{"compound": "silanol-terminated SiO2 (α-cristobalite, (101) face) with 4.9 single ≡Si–OH sites per nm²", "system": "C atom (in C9H17N2O3Zr; bonded to H, 2 C and Zr; C-C 1.42 to 1.49 Å, C-Zr 2.43 Å; one of 2 alike) of the adsorbed product of the step O-Zr(C5H5)(NMe2)2* + O3 → O-Zr(NMe2)2(C5H5O3)* (earlier: ZrCp(NMe2)3 binds at O-H and loses NMe2 as HNMe2), θ = 0.61 nm⁻²", "method": "HSE06 ΔSCF on r2SCAN+rVV10 geometries", "remark": "its lab check passed, but had no case like this; the product may have lower forms", "binding energy E_b of the carbon 1s level with respect to the vacuum level of the surface without adsorbates (calibrated to one measured line) [eV]": 289.91}